Calculated properties

DFT (r2SCAN) run on WRuB4 (P-6m2), (10-10) surface, slab: large finished: adsorption energy of H2O by r2SCAN = -0.79 eV, adsorption energy of NH3 by r2SCAN = -1.34 eV, adsorption energy of H2O less that of NH3 by r2SCAN = 0.55 eV
DFT (r2SCAN) run on Ta2Nb4AuBi (Cmcm), (010) surface (remark: on (010), O next to Au, H to Au and Nb) finished: energy of H2O's fragments side by side in r2SCAN = 1.24 eV
r2SCAN+U+rVV10 run on CuAl₃Si₂O₉ (Cm, monoclinic) finished: formation energy = -2.92 eV per atom
RPBE run on Sr₈Ru₁₅Sb₁₆(001) slab (P4̄m2, tetragonal), slab: large finished: adsorption energy of H by RPBE = 0.06 eV, adsorption energy of CH3 by RPBE = 1.28 eV, adsorption energy of H less that of CH3 by RPBE = -1.22 eV
DFT (r2SCAN) run on Ni3Ga2Al (P-3m1) finished: magnetic moment = 0.00 μB per atom
hybrid DFT (HSE06) run on Ca₆NiCu₅As₆ (P6̄2m, hexagonal) finished: calculated band gap = 0.00 eV
DFT (r2SCAN) run on Ti3TaN5 (Cmmm) finished: density = 6.94 g/cm³, cohesive energy = 6.70 eV/atom, states at Fermi level = 0.28 per eV per atom
r2SCAN+rVV10 run on LiCdInS₃(001) slab (C2/m, monoclinic) finished: semilocal ionisation energy = 6.71 eV, semilocal electron affinity = 4.87 eV
r2SCAN+rVV10 run on La₄RhTe₃ (I4₁32, cubic) finished: largest atomic moment = 0.05 μB, magnetisation = 0.02 T, size of the spin polarisation at Fermi level = 6 %
r2SCAN+rVV10 run on CsGaTe₂ (I4̄2d, tetragonal) finished: formation energy = -0.83 eV per atom
hybrid DFT (HSE06) run on Na₄CuCl₅ (C2/m, monoclinic) finished: calculated band gap = 4.59 eV
r2SCAN+rVV10 run on AcCu₃ (Immm, orthorhombic) finished: formation energy = -0.05 eV per atom
DFT (r2SCAN) run on Sn5TaO8 (P-4b2) finished: density = 6.21 g/cm³, cohesive energy = 5.11 eV/atom, states at Fermi level = 0.09 per eV per atom
HSE06 with spin-orbit coupling run on Rb₂PdS (Cmcm, orthorhombic) finished: calculated band gap = 1.20 eV
DFT (r2SCAN) run on HfTi₂ZnGa₆Al₂ (P4/mmm, tetragonal) finished: magnetic moment = 0.00 μB per atom
r2SCANh run on Ca3Ag8PtV16O48 (P4) finished: magnetic moment = 0.00 μB per atom
TASK run on CaLaAlTiO₆ (Pc, monoclinic) finished: calculated band gap = 3.95 eV
DFT (r2SCAN) run on MgPt₂Sn₃(101) slab (P4̄m2, tetragonal) finished: surface energy = 0.79 J/m²
DFT (r2SCAN) run on La2TiO5 (Pnma) finished: magnetic moment = 0.00 μB per atom
r2SCAN+rVV10 run on Li2ZnGeTe4 (I-42m) finished: calculated least direct gap = 0.88 eV
DFT (r2SCAN) run on ordered HfGa₀.₅Al₀.₅(001) slab (P2₁/c, monoclinic) finished: surface energy = 1.73 J/m²
DFT (r2SCAN) run on AlTi₃₆N₄₀ (P4̄, tetragonal) finished: magnetic moment = 0.00 μB per atom
r2SCAN+rVV10 run on Na₃Ba₄CuTe₄F₄ (P4̄2m, tetragonal) finished: magnetic moment = 0.00 μB per atom
DFT (r2SCAN) run on K₂TiGeO₅ (P4/nmm, tetragonal) finished: bulk modulus = 87 GPa